formula  symmetry  functional  remark  result
Zn3As2O6  P21/c  r2SCAN  without LO-TO splitting  highest phonon wavenumber at q = 0 (without LO–TO splitting) 812 cm-1
TiFeCoAl  F-43m  r2SCAN  -  maximum polar-mode LO frequency ω_LO 388 cm-1